First-principles data

the reaction SiFN(CH3)2* → SiN(CH3)2* + F* on Si-terminated tetragonal MoSi2(112) | harmonic transition-state theory on optB88-vdW//rev-vdW-DF2 (remark: the same calculation in rev-vdW-DF2 missed its lab check on barriers) | log₁₀(k_−1/s⁻¹), reverse step, per site with θ = 1 for each reacting adsorbate, T = 300 °C: 5.0